Compound & Space group & Case & Functional & Remark & Result \\
\hline
Pd₂GeSi & #26 & Al-on-Si substitution, 1 in 8 & DFT-r2SCAN & - & D(E) averaged from about 0.4 eV below to about 0.4 eV above E_F 0.262 states/eV per atom \\
MgInAl2Si2 & Pmn21 & Sb substituting for Si (next to 4 Al, 2 In and 3 Mg), 1 in 8 & DFT (LDA) & - & D(E) averaged from about 0.4 eV below to about 0.4 eV above E_F 0.344 states/eV per atom \\
Au₃Cu & #221 & neutral missing Au atom, 32-atom cell & DFT-PBEsol & - & D(E) averaged from about 0.4 eV below to about 0.4 eV above E_F 0.279 states/eV per atom \\
GaAlNP & R3m & Si substituting for Al, 1 in 7 & DFT-PBE & - & D(E) averaged from about 0.4 eV below to about 0.4 eV above E_F 0.178 states/eV per atom \\
Sc₃LaN & #221 & O-on-N substitution, 14.3% O & DFT (LDA) & - & D(E) averaged from about 0.4 eV below to about 0.4 eV above E_F 1.077 states/eV per atom \\
TaMoC₂ & #187 & O-on-C substitution, 1 in 24 & r²SCAN+rVV10 & - & D(E) averaged from about 0.4 eV below to about 0.4 eV above E_F 0.433 states/eV per atom \\
GeSi₃ & #148 & Sb-on-Ge substitution, 1 in 8 & DFT-PBE & - & D(E) averaged from about 0.4 eV below to about 0.4 eV above E_F 0.193 states/eV per atom \\
Nb₃CN₂ & #187 & neutral missing C atom, 24-atom cell & DFT-r2SCAN & - & D(E) averaged from about 0.4 eV below to about 0.4 eV above E_F 0.298 states/eV per atom \\
CoNi₃Si₈ & #12 & - & rSCAN & - & D(E) averaged from about 0.4 eV below to about 0.4 eV above E_F 0.183 states/eV per atom \\
antifluorite Ir₂P & - & As-on-P substitution, 1 in 8 & rSCAN & - & D(E) averaged from about 0.4 eV below to about 0.4 eV above E_F 0.308 states/eV per atom \\
SnSi₅C₄Ge₂ & #156 & - & GFN1-xTB (tight binding) & - & D(E) averaged from about 0.4 eV below to about 0.4 eV above E_F 0.118 states/eV per atom \\
Ti₂Pt₃Se₁₀ & #164 & neutral missing Se atom (site 1 of 5), 45-atom cell & PBE+D3(BJ) & - & D(E) averaged from about 0.4 eV below to about 0.4 eV above E_F 0.368 states/eV per atom \\
MnWCoNi & Fmmm & - & DFT-r2SCAN & - & D(E) averaged from about 0.4 eV below to about 0.4 eV above E_F 0.983 states/eV per atom \\
HfTiC2 & R-3m & - & DFT-PBEsol & - & D(E) averaged from about 0.4 eV below to about 0.4 eV above E_F 0.162 states/eV per atom \\
TiWN & P3m1 & Ta substituting for W, 1 in 9 & vdW-DF-cx & - & D(E) averaged from about 0.4 eV below to about 0.4 eV above E_F 0.425 states/eV per atom \\
Mo₂AlN₃ & #155 & - & MS2 & - & D(E) averaged from about 0.4 eV below to about 0.4 eV above E_F 0.217 states/eV per atom \\
NbSi₂C₃ & #146 & B-on-C substitution (site 2 of 4), 1 in 12 & DFT-PBE & - & D(E) averaged from about 0.4 eV below to about 0.4 eV above E_F 0.260 states/eV per atom \\
Mg₂SnPCl₃ & #123 & S-on-P substitution, 1 in 4 & DFT (LDA) & - & D(E) averaged from about 0.4 eV below to about 0.4 eV above E_F 0.142 states/eV per atom \\
NbV4Si3 & I4/mcm & - & DFT-r2SCAN & - & D(E) averaged from about 0.4 eV below to about 0.4 eV above E_F 0.694 states/eV per atom \\
Mn₂NF & #166 & Cl-on-F substitution, 1 in 7 & r²SCAN+rVV10 & not the ground state & D(E) averaged from about 0.4 eV below to about 0.4 eV above E_F 0.361 states/eV per atom; spin polarisation of the electronic states near the Fermi level -3.57 %; total spin magnetic moment of the cell 65.43 Bohr magnetons; maximum atom-resolved spin moment 4.022 Bohr magnetons \\
hexagonal close-packed Rh & - & - & RPBE & - & D(E) averaged from about 0.4 eV below to about 0.4 eV above E_F 1.736 states/eV per atom \\
cubic Laves phase TiCo₂ & - & - & DFT-PBEsol & - & D(E) averaged from about 0.4 eV below to about 0.4 eV above E_F 1.392 states/eV per atom \\
WHf3Se8 & Pmm2 & - & rev-vdW-DF2 & - & D(E) averaged from about 0.4 eV below to about 0.4 eV above E_F 0.411 states/eV per atom \\
ZrTi₂N₃ & #139 & - & AM05 & - & D(E) averaged from about 0.4 eV below to about 0.4 eV above E_F 0.404 states/eV per atom \\